Simulation summary

The (100) facet of Mg2Si5N8 (Pmn2_1, orthorhombic) was studied in DFT (r2SCAN), where its γ_surf equals 2.2 J m⁻². Oxygen at an interstitial site in MgCd3Te4 (P-43m, cubic) was studied in r2SCAN+rVV10, where its single-atom oxygen binding energy in the host equals 0.88 eV, its effective volume of one added oxygen atom equals 13.7 Å3 and its M_tot(host cell + one O atom) − M_tot(host cell) equals 0.00 μ_B. Hg7In5 (C2/m, monoclinic) was studied in DFT (r2SCAN), where its formation energy per atom equals 0.0 eV per atom. Within learned potential, on a structure that it relaxed and DFT didn't, the (010) facet of Pd5B (P2_1/c, monoclinic) is found to have a MLIP adsorption energy of H (MLIP-relaxed structure, no DFT relaxation) of -0.43 eV. Within TASK, K2Ga4O7 (P-31m, trigonal) is found to have a calculated electronic band gap of 5.0 eV. AgSbTe (C2/m, monoclinic) was studied in HSE06 with spin-orbit coupling, where its HSE06 energy gap without minus with spin-orbit interaction equals 0.00 eV. SrZnO2 (Pnma) was studied in the study of doping limits (r2SCAN+rVV10, against HSE06's band edges), where its E_CBM − E_pin for n-type doping equals 0.12 eV, its p-type doping limit above the VBM equals 0.23 eV and its lesser of the p-type doping limit above E_V and the n-type doping limit below E_C equals 0.12 eV. The (114) facet of trinickel silicide (I4/mmm, tetragonal) (nonmagnetic calculation) was studied in DFT (r2SCAN), where its γ_surf equals 2.2 J m⁻². Within r2SCAN+rVV10, BaPt(PO4)2 (C2/m, monoclinic) is found to have a shear modulus of elasticity of 42 GPa and a Young's modulus of elasticity of 108 GPa. Within DFT (r2SCAN), boron at an interstitial site in Ti2NbSn (Cmcm, orthorhombic) is found to have a single-atom boron binding energy in the host of 0.32 eV, an effective volume of one added boron atom of 10.2 Å3 and a M_tot(host cell + one B atom) − M_tot(host cell) of 0.00 μ_B. TmRh4Ge2 (Pnma) was studied in DFT (r2SCAN), where its bulk modulus B_0 equals 191 GPa. Within GW (G0W0 from r2SCAN), BeHgGe2As4 (I-4, tetragonal) (start: r²SCAN) is found to have a calculated electronic band gap of 0.8 eV. Within HSE06 fit to orders, MgVO3 (Cmcm) (transition: Néel) is found to have a Néel temperature in the mean-field approximation from a fit to HSE06 energies of magnetic configurations of 11 K, a HSE06 Weiss constant from a fit to ordered spin states of 6 K, a spin-wave bandwidth (HSE06, total-energy mapping) of 11 meV and a magnon speed from a fit to HSE06 energies of magnetic configurations of 1.0 km/s. Within DFT (r2SCAN), the (103) facet of ZrCuSiP (P4/nmm, tetragonal) is found to have a γ_surf of 1.7 J m⁻². Within r2SCANh, sphalerite (zinc sulfide) is found to have a net spin moment of 0.0 Bohr magnetons per atom. The (102) facet of AgMg2GaSe4 (I-42m, tetragonal) was studied in r2SCAN+rVV10, where its E_vac − E_VBM equals 5.9 eV.